Computed values

1. the aqueous reaction Si(NH2)3(NHSiF3) + H3PO4 → SiF3(NH2) + Si(NH2)3(OP(O)(OH)2), undissociated molecules at 1 mol/L in pure water, no explicit solvent: ωB97M-V/C-PCM//B3LYP-D4 (remark: checked against only a few measurements) Δ$_{r}$G(25 °C) -64.0 kJ/mol
2. aqueous-phase reaction between HCl and Ti(NH$_{2}$)$_{3}$(NHTi(NH$_{2}$)$_{3}$) producing TiCl(NH$_{2}$)$_{3}$ and Ti(NH$_{2}$)$_{4}$, 1 M undissociated species in pure water, implicit solvent only: ωB97M-V/C-PCM//B3LYP-D4 (remark: checked against only a few measurements) Δ$_{r}$G(25 °C) -93.9 kJ/mol
3. aqueous reaction H11N7Si4 (SMILES N[Si]12N[SiH]3N[SiH](N[SiH](N3)N1)N2) + H2O → H13N7OSi4 (SMILES N[SiH]1N[SiH]2N[SiH](N1)N[Si](N)(O)N2), 1 M undissociated species in pure water, implicit solvent only: r²SCAN-D4/SMD//B3LYP-D4 (remark: checked against only a few measurements) Δ$_{r}$G(25 °C) -91.8 kJ/mol
4. formation of SiH$_{2}$F(OH) and SiH$_{3}$(PH$_{2}$) from HF and SiH$_{2}$(OH)(SiH$_{2}$PH$_{2}$) in aqueous solution, 1 M undissociated species in pure water, implicit solvent only: r²SCAN-D4/SMD//B3LYP-D4 (remark: checked against only a few measurements; the continuum hydrates HF too weakly) Δ$_{r}$G(25 °C) -142.8 kJ/mol
5. the aqueous reaction H3FO6Si4 (SMILES F[Si]12O[SiH]3O[SiH](O[SiH](O3)O1)O2) + H3PO4 → H6FO10PSi4 (SMILES O=P(O)(O)O[Si]1(F)O[SiH]2O[SiH](O)O[SiH](O2)O1), undissociated molecules at 1 mol/L in pure water, no explicit solvent: PBE0-D3(BJ)/SMD//B3LYP-D4 (remark: checked against only a few measurements) Δ$_{r}$G(25 °C) -57.7 kJ/mol
6. formation of H$_{2}$ and GeHF(OH)(SiH$_{3}$) from HF and GeH$_{2}$(OH)(SiH$_{3}$) in aqueous solution, 1 M undissociated species in pure water, implicit solvent only: PBE0-D3(BJ)/SMD//B3LYP-D4 (remark: checked against only a few measurements; the continuum hydrates HF too weakly) Δ$_{r}$G(25 °C) -43.9 kJ/mol
7. the aqueous reaction HF + GeH3(GeH3) → GeH3F + GeH4, undissociated molecules at 1 mol/L in pure water, no explicit solvent: LC-ωPBE-D3(BJ)/SMD//B3LYP-D4 (remark: checked against only a few measurements; the continuum hydrates HF too weakly) Δ$_{r}$G(25 °C) -24.0 kJ/mol
8. formation of CH$_{3}$OH and SiF(OH)$_{3}$ from Si(OH)$_{3}$(OCH$_{3}$) and HF in aqueous solution, 1 M undissociated species in pure water, implicit solvent only: ωB97M-V/SMD//B3LYP-D4 (remark: checked against only a few measurements; the continuum hydrates HF too weakly) Δ$_{r}$G(25 °C) -43.4 kJ/mol, electronic reaction energy -38.7 kJ/mol
9. H2O + Nb(O)(OH)2(NHNb(O)(OH)2) → Nb(O)(OH)2(NH2) + Nb(O)(OH)3 (in water), in pure water, 1 M undissociated molecules, continuum solvation only: r²SCAN-D4/SMD//B3LYP-D4 (remark: checked against only a few measurements) Δ$_{r}$G(25 °C) -65.4 kJ/mol
10. formation of H$_{2}$O and GeH$_{2}$(OOH)(SiH$_{3}$) from H$_{2}$O$_{2}$ and GeH$_{2}$(OH)(SiH$_{3}$) in aqueous solution, 1 M undissociated species in pure water, implicit solvent only: ωB97M-V/C-PCM//B3LYP-D4 (remark: checked against only a few measurements) Δ$_{r}$G(25 °C) 5.8 kJ/mol
11. the aqueous reaction H2O + GeH2(OH)(SiH3) → GeH2(OH)2 + SiH4, undissociated molecules at 1 mol/L in pure water, no explicit solvent: PBE0-D3(BJ)/SMD//B3LYP-D4 (remark: checked against only a few measurements) Δ$_{r}$G(25 °C) -22.3 kJ/mol
12. aqueous reaction Si(NH2)3(N(CH3)(SiH3)) + H3PO4 → SiH3(NHCH3) + Si(NH2)3(OP(O)(OH)2), 1 M undissociated species in pure water, implicit solvent only: ωB97M-V/SMD//B3LYP-D4 (remark: checked against only a few measurements) Δ$_{r}$G(25 °C) -83.4 kJ/mol, electronic reaction energy -92.8 kJ/mol
13. aqueous reaction H2O + [P(O)2(OH)(OP(O)(OH)2)]⁻ → H3PO4 + [P(O)2(OH)2]⁻, 1 M undissociated species in pure water, implicit solvent only: ωB97M-V/C-PCM//B3LYP-D4 (remark: checked against only a few measurements) Δ$_{r}$G(25 °C) 8.9 kJ/mol
14. formation of SiF(NH$_{2}$)(OSiH$_{3}$)$_{2}$ and SiH$_{3}$(OH) from SiF(OSiH$_{3}$)$_{3}$ and NH$_{3}$ in aqueous solution, 1 M undissociated species in pure water, implicit solvent only: DLPNO-CCSD(T)/CBS//B3LYP-D4 plus ωB97M-V/SMD solvation (remark: checked against only a few measurements) Δ$_{r}$G(25 °C) 46.7 kJ/mol
15. the aqueous reaction HOCl + Ge(OH)2(GeH3)2 → HCl + Ge(OH)2(GeH3)(OGeH3), undissociated molecules at 1 mol/L in pure water, no explicit solvent: ωB97M-V/C-PCM//B3LYP-D4 (remark: checked against only a few measurements) Δ$_{r}$G(25 °C) -292.0 kJ/mol
16. formation of SiH$_{3}$(OH) and GeFCl(OH)$_{2}$ from HCl and GeF(OH)$_{2}$(OSiH$_{3}$) in aqueous solution, 1 M undissociated species in pure water, implicit solvent only: PBE0-D3(BJ)/SMD//B3LYP-D4 (remark: checked against only a few measurements) Δ$_{r}$G(25 °C) -29.5 kJ/mol
17. the aqueous reaction HF + Al(OH)2(SbH2)(H2O) → AlF(OH)2(H2O) + SbH3, undissociated molecules at 1 mol/L in pure water, no explicit solvent: ωB97M-V/SMD//B3LYP-D4 (remark: checked against only a few measurements; the continuum hydrates HF too weakly) Δ$_{r}$G(25 °C) -143.4 kJ/mol, electronic reaction energy -135.6 kJ/mol
18. formation of SiH$_{2}$F(OH) and AsH$_{3}$ from HF and SiH$_{2}$(OH)(AsH$_{2}$) in aqueous solution, 1 M undissociated species in pure water, implicit solvent only: LC-ωPBE-D3(BJ)/SMD//B3LYP-D4 (remark: checked against only a few measurements; the continuum hydrates HF too weakly) Δ$_{r}$G(25 °C) -107.5 kJ/mol
19. aqueous reaction CH3C(O)OOH + H13FSi9 (SMILES F[Si]12[SiH2][SiH]3[SiH2][SiH]([SiH2][SiH]1[SiH2]3)[SiH2]2) → CH3COOH + H13FOSi9 (SMILES F[Si]12O[SiH2][SiH]3[SiH2][SiH]([SiH2][SiH]1[SiH2]3)[SiH2]2), 1 M undissociated species in pure water, implicit solvent only: DLPNO-CCSD(T)/CBS//B3LYP-D4 plus ωB97M-V/SMD solvation (remark: checked against only a few measurements) Δ$_{r}$G(25 °C) -514.6 kJ/mol
20. aqueous reaction Si(OH)2(CH3)(OSi(OH)3) + H3PO4 → Si(OH)2(CH3)(OP(O)(OH)2) + Si(OH)4, 1 M undissociated species in pure water, implicit solvent only: PBE0-D3(BJ)/SMD//B3LYP-D4 (remark: checked against only a few measurements) Δ$_{r}$G(25 °C) 4.4 kJ/mol
21. formation of SiF(OH)(CH$_{3}$)(SiH$_{3}$) and SiH$_{4}$ from Si(OH)(CH$_{3}$)(SiH$_{3}$)$_{2}$ and HF in aqueous solution, 1 M undissociated species in pure water, implicit solvent only: PBE0-D3(BJ)/SMD//B3LYP-D4 (remark: checked against only a few measurements; the continuum hydrates HF too weakly) Δ$_{r}$G(25 °C) -130.3 kJ/mol
22. aqueous-phase reaction between HCl and Hf(OH)$_{3}$(OAl(OH)$_{2}$(H$_{2}$O)) producing Al(OH)$_{3}$(H$_{2}$O) and HfCl(OH)$_{3}$, 1 M undissociated species in pure water, implicit solvent only: ωB97M-V/SMD//B3LYP-D4 (remark: checked against only a few measurements) Δ$_{r}$G(25 °C) -29.5 kJ/mol, electronic reaction energy -14.1 kJ/mol
23. aqueous-phase reaction between H$_{2}$O$_{2}$ and Sn(OH)$_{3}$(NHSn(OH)$_{3}$) producing Sn(OH)$_{3}$(OOH) and Sn(OH)$_{3}$(NH$_{2}$), 1 M undissociated species in pure water, implicit solvent only: ωB97M-V/SMD//B3LYP-D4 (remark: checked against only a few measurements) Δ$_{r}$G(25 °C) 1.9 kJ/mol, electronic reaction energy 15.1 kJ/mol
24. formation of SiF$_{2}$(OH)$_{2}$ and H$_{2}$ from H$_{2}$O and SiHF$_{2}$(OH) in aqueous solution, 1 M undissociated species in pure water, implicit solvent only: ωB97M-V/SMD//B3LYP-D4 (remark: checked against only a few measurements) Δ$_{r}$G(25 °C) -86.0 kJ/mol, electronic reaction energy -72.6 kJ/mol